| compound | space group | system | functional | mean density of states in a window of roughly ±0.4 eV centred on EF [states/eV per atom] |
|---|---|---|---|---|
| triclinic Ta2Hf5C7 | P-1 | neutral Hf-on-Ta antisite (Hf_Ta), 28-atom host supercell | r2SCAN+D3(BJ)-ATM | 0.168 |